Simulation summary

rhombohedral As2GeSe4 in #166 by r2SCAN+D4 -> density 5.61 g/cm³, energy above competing phases 84 meV/atom
trigonal Al3O2Sc9 in #164 by r2SCAN -> density 3.36 g/cm³, energy above competing phases 18 meV/atom, cohesive energy 4.95 eV/atom, states at Fermi level 0.62 per eV per atom